Simulation summary

| Crystal | Symmetry | Case | Functional | Remark | Result |
|---|---|---|---|---|---|
| CuRhTe2 | P-3m1 | (01-11) surface | DFT-r2SCAN | - | surface energy 0.48 J/m2 |
| YTe2S | Cmcm | start: r²SCAN | G0W0 from r²SCAN | a lower bound | τe at 2 eV (G₀W₀) 32.9 fs; λ_IMFP of electrons at an energy of 2 eV (G0W0) 16.0 nm |
| triclinic Ti5Zr3Bi8O28 | P1 | - | DFT-HSE06 | - | magnetization M 0.00 Bohr magnetons per atom |
| trigonal NbTi2Te6 | P-31m | spin-orbit: if heavy | Eliashberg theory (on r²SCAN's linear response, with PBEsol's spin-orbit correction) | - | isotropic Eliashberg Tc 2.4 K; r2SCAN superconducting critical temperature from the anisotropic Eliashberg equations with any spin–orbit coupling (SOC) correction applied 2.7 K; dimensionless e-ph coupling constant 0.69; logarithmic moment ω_log of the Eliashberg spectral function at the r2SCAN level, after any spin-orbit correction 9.1 meV; electronic heat capacity coefficient calculated with r2SCAN, after any correction for spin-orbit interaction 20.72 mJ/(mol K²); clean-limit λL (r2SCAN, SOC-corrected where applicable) 87 nm |